Calculated properties

Task: estimate the rev-vdW-DF2 result for the reaction Si3H8* → SiH3SiHSiH3* + H* on Co/Si-terminated CoSi(100) precovered with 1.9 (EtCp) per nm² (1.56 nm² cell) (remark: this method missed its lab check on clean surfaces' barriers; the barrier may be too high, as the path starts above the reactants' lowest state; the clean surface's cell may differ in width; the clean surface's value is doubtful).
Answer: E$_{TS}$(covered) − E$_{TS}$(clean), both relative to the gas phase 0.81 eV